- KGaSi [P63/mmc]: BEEF-vdW elastic tensor component C13 4.97 GPa, elastic tensor component C33 42.54 GPa, elastic tensor component C44 12.72 GPa, Poisson's ratio (Hill) 0.197, polycrystalline P-wave velocity 4.883 km/s, polycrystalline transverse sound velocity 3.001 km/s